With HSE06 ΔSCF on r²SCAN+rVV10 geometries, we obtain for a Cl atom (in ClMoO2; bonded to Mo, and to Ga of the surface) of reacted MoO2Cl2 (split into ClMoO2 (on Ga and O) and Cl (on Ga)) on clean β-Ga₂O₃(010) surface (adsorbed at an areal density of 0.73/nm²) (remark: its lab check passed, but had no case like this; the surface is metastable, as it has a lower form; other products may be lower) a binding energy Eb of the chlorine 2p3/2 level with respect to the vacuum level of the surface without adsorbates (calibrated to one measured line) of 205.05 eV.
With PBEsol ΔSCF on r²SCAN+rVV10 geometries, we obtain for a Cl atom (bonded to 2 Zr of the surface) of the adsorbed product of the step TiCl3* → TiCl2* + Cl* (earlier: TiCl4 dissociates at its bond to Cl) on clean m-ZrO₂(1̄11) (adsorbed at an areal density of 0.75/nm²) (remark: its lab check passed, but had no case like this; the product may have lower forms) a binding energy Eb of the chlorine 2p3/2 level with respect to the vacuum level of the surface without adsorbates (calibrated to one measured line) of 203.24 eV.
With PBEsol ΔSCF on r²SCAN+rVV10 geometries, we obtain for a Cl atom (bonded to Mo, and to 3 Co of the surface) of intact adsorbed MoOCl4 on clean Co(0001) (adsorbed at an areal density of 1.19/nm²) (remark: its lab check passed, but had no case like this; at best metastable, as a reacted form is lower) a Cl 2p3/2 binding energy (referenced to the Fermi level, calibrated to one measured line) of 198.88 eV.
With PBEsol ΔSCF on r²SCAN+rVV10 geometries, we obtain for a Cl atom (in Cl2HSi; bonded to Si, and to Cu of the surface) of reacted SiHCl3 (split into Cl2HSi (on Cu) and Cl (on Cu)) on clean Cu(100) (adsorbed at an areal density of 0.99/nm²) (remark: its lab check passed, but had no case like this; other products may be lower) a Cl 2p3/2 binding energy (referenced to the Fermi level, calibrated to one measured line) of 198.95 eV.
With HSE06 ΔSCF on r²SCAN+rVV10 geometries, we obtain for a Cl atom (bonded to Zr, and to 2 Hf of the surface) of intact adsorbed ZrCl4 on amorphous HfO₂ surface with F at an areal density of 6.7 atoms/nm² (adsorbed at an areal density of 0.84/nm²) (remark: its lab check passed, but had no case like this; one small patch, and a learned potential made the glass; the surface is metastable, as it has a lower form; a bond of the surface opens) a binding energy Eb of the chlorine 2p3/2 level with respect to the vacuum level of the surface without adsorbates (calibrated to one measured line) of 205.05 eV.